Simulation summary

With RPBE//r²SCAN+rVV10, we obtain for the etch step (*O)3SiF + H2O(g) → (*O)2SiF(OH) + *OH (H2O breaking the Si-O back bond; biaxially strained by +2%) on α-cristobalite SiO<sub>2</sub>(101) surface with 4.9 single silanols/nm² (1.70 nm² supercell) (remark: r2SCAN+rVV10 missed its lab check on barriers; a higher saddle may lie on the way) an activation energy from the adsorbed state of 1.82 eV, a ΔE‡ measured from the separated reactants of 1.48 eV and an E<sub>a</sub> (reverse) of 0.60 eV.